Computed values

According to GGA-PBEsol, TiO<sub>2</sub> in the rutile structure with Ti partially replaced by Y and V (1 and 1, respectively, in 16 formula units) (lowest arrangement found, stress-free, space group Cm, the ideal rutile cell's axes a ≤ b) (remark: the same calculation in r2SCAN+rVV10 missed its lab check; the rutile cell can't hold a distortion that may lower it; the cell is polar, so this may be a frozen ferroelectric's response; its symmetry isn't settled; undoped rutile TiO2 comes out much too soft) has a soft-mode frequency along a of -4 cm-1, a soft-mode frequency along b of -4 cm-1, a soft-mode frequency along c of 67 cm-1, a soft-mode share of the ionic permittivity along a of 0.47, a soft-mode share of the ionic permittivity along b of 0.47 and a soft-mode share of the ionic permittivity along c of 0.29. According to r2SCAN with half a core hole, an O atom (neighbours Zn at 2.04 Å (which has 4 O), In at 2.11 Å (5 O), In at 2.18 Å (6 O)) in amorphous ternary oxide containing indium and zinc in a mole ratio of 2 to 1 (defect-free, quenched sample 4, 1 eV broadening, energy scale calibrated to ZnO's measured peak) (remark: such values missed their lab check; a learned potential made the glass) has an onset of the O K-edge absorption (where the cross-section reaches 0.25 Mb) of 530.78 eV, a centroid of the O K-edge absorption (over 528 to 548 eV) of 538.23 eV, a peak energy of the O K-edge absorption (1st of 4 peaks) of 533.1 eV, a peak energy of the O K-edge absorption (2nd of 4 peaks) of 536.1 eV, a peak energy of the O K-edge absorption (3rd of 4 peaks) of 538.8 eV and a peak energy of the O K-edge absorption (4th of 4 peaks) of 543.5 eV. At the harmonic transition-state theory on rev-vdW-DF2 level, Cp–SiI<sub>3</sub> bond breaking, cyclo[CH(SiI<sub>3</sub>)CHCHCHCH]* → (Cp)* + SiI<sub>3</sub>*, on Ni/Si-terminated NiSi (010) (lattice parameters b < a < c) (remark: this method missed its lab check on barriers; an adsorbate has partly split) shows a log10 of the backward rate constant in s⁻¹ (300 °C, per site at unit coverages) of -5.6. At the r²SCAN level, an O atom (bonded to 3 Ga; 2.39 Å from the defect) at interstitial H (charge +1; as a hydroxyl; nearest metals Ga at 2.3 Å, Ga at 2.4 Å, Ga at 2.7 Å, Ga at 2.9 Å and Ga at 3.1 Å) in amorphous ternary oxide containing gallium and zinc in a mole ratio of 5 to 1 (remark: not checked against measurements; a learned potential made the glass; without the cell's charged background, about 0.2 eV higher per unit of positive charge; with the core hole its sign may differ) shows an initial-state O 1s binding-energy shift (relative to its element's mean in the defect-free film) of 0.16 eV and an initial-state O 1s binding-energy shift (relative to the same atom without the defect) of -0.11 eV. At the HSE level, the magnesium–chlorine complex (MgZr–ClO) in monoclinic ZrO<sub>2</sub> (charge -2, spin 1/2, on the O site with 3 Zr at a mean 2.09 Å, about C1 symmetry, nucleus: Zr with 7 O at 2.05 to 2.29 Å, 3.29 Å from the atom with the most spin) (remark: hardly checked against measurements for such a metal; the orbital term is left out, and may be large; the isotropic part lacks core polarization) shows an axial ⁹¹Zr hyperfine coupling b (A∥ = a + 2b) of -1.09 MHz. According to HSE06 on r2SCAN geometries, an O atom (bonded to 1 In and 3 Zn; 3.72 Å from the defect) at interstitial H (charge +1; as a hydroxyl; nearest metals Zn at 2.4 Å, Zn at 2.4 Å, Zn at 2.5 Å, Zn at 2.8 Å and Zn at 2.8 Å) in amorphous In-Zn oxide (In:Zn = 1:5) (remark: such values missed their lab check; a learned potential made the glass) has a quadrupole coupling C_Q of ¹⁷O of -1.82 MHz. At the rev-vdW-DF2 level, C/Mo(111) (1.9 C atoms/nm², most stable site) (remark: this method missed its lab check on pure metals) shows an adsorption energy (C taken from gaseous CH4 minus 2 H2, negative if exothermic) of 1.17 eV. At the RPBE//rev-vdW-DF2 level, the reaction Zr(CH3O)(MeCp)2(CH3)* + H* → Zr(MeCp)2(CH3)* + CH3OH* on Si-terminated ZrSi2(021) (axes c < a < b) (remark: this method puts whole depositions too far uphill) shows a reaction energy (each species adsorbed separately) of 1.43 eV. According to r²SCAN, nitrogen-vacancy-assisted migration of nitrogen-site iron in titanium tantalum nitride (TiTaN<sub>2</sub>) (I4<sub>1</sub>/amd) (an ordered alloy) (remark: not checked against measurements) has a solute-vacancy binding energy (positive if they attract) of 0.05 eV. According to ωB97M-V/C-PCM//B3LYP-D4, the cleavage of the In–N bond by HF in water for the In(NH<sub>2</sub>)<sub>2</sub>(NH<sub>3</sub>)-NHIn(NH<sub>2</sub>)<sub>2</sub>(NH<sub>3</sub>) cluster model of InN (3 further explicit waters, etchant at 1 mol/L, a path on which the metal first binds the new group) (remark: this method missed its lab check; includes the metal's uptake of water; the metal may hold too few waters; forms with a further bridge, which can be much lower, were left out) has a Gibbs energy of the reactant complex relative to the separated reactants (25 °C) of -217.5 kJ/mol, a Gibbs energy of the first transition state relative to the separated reactants (In-F forms, 25 °C) of -200.5 kJ/mol, a Gibbs energy of the intermediate relative to the separated reactants (with the bond whole and a new group other than water on the metal, 25 °C) of -216.1 kJ/mol, a Gibbs energy of the second transition state relative to the separated reactants (In-N breaks, 25 °C) of -170.9 kJ/mol and a Gibbs energy of the product complex relative to the separated reactants (25 °C) of -192.4 kJ/mol. According to r²SCAN, an O atom (bonded to 1 In and 2 Ga; 3.82 Å from the defect) at interstitial H (charge +1; as a hydroxyl; nearest metals Ga at 2.4 Å, In at 2.6 Å, In at 2.7 Å, In at 3.0 Å and Ga at 3.1 Å) in amorphous In-Ga oxide (In:Ga = 1:2) (remark: such values missed their lab check; a learned potential made the glass) has a quadrupole coupling C_Q of ¹⁷O of 5.12 MHz and a field-gradient asymmetry η of 0.47. At the B2GP-PLYP-D3(BJ)//ωB97X-D3(BJ) level, the gas-phase dissociation ScEt2(NH2) → ScEt2 + NH2 (remark: not checked against measurements) shows a bond dissociation energy at 0 K of 4.48 eV. According to RPBE-D3//r2SCAN+rVV10, SiHMe3 adsorbed on a free monolayer of WS2 (coverage 0.72 per nm², intact) (remark: not checked against measurements) has an adsorption energy (negative if bound) of -0.43 eV. At the ωB97M-V/C-PCM//B3LYP-D4 level, the aqueous cleavage of the Ti-N bond of TiF3-NHTi(OH)3 (a cluster model of the oxidised surface of a nitride of Ti) by H2O2 (keeping its O-O bond) (3 further explicit waters, etchant at 1 mol/L, a path on which the metal first binds the new group) (remark: this method missed its lab check; the change with temperature is unreliable; the metal has fewer neighbors than in many solids, so may react far more easily than its film; the metal may hold too few waters; ωB97M-V's barriers on metals are below measured ones; forms with a further bridge, which can be much lower, were left out) shows a log10 of the Eyring rate per bond in s⁻¹ (80 °C, 1 mol/L of etchant) of 8.1. At the r²SCAN level, an isolated [100] wire in vacuum, 1.6 nm in diameter, of titanium nitride (TiN) (Fm-3m) (90 atoms per repeat, as Ti45N45) shows a mean change in bond length on relaxing from the ideal cut of -0.5 % and a largest distance between nuclei across the wire of 15.3 Å. According to r2SCAN+rVV10, the etch step (*C)CH3 → *CH + CH2(g) (CH2 leaving; once the site has reacted with 2 H2) on diamond(100)-(2×1), with one H on each dimer atom (1.01 nm² cell) (remark: its k-points omit Γ, so the gap may be too wide) has a highest occupied level of the slab (before the step, relative to vacuum) of -4.52 eV and a lowest unoccupied level of the slab (before the step, relative to vacuum) of -0.30 eV.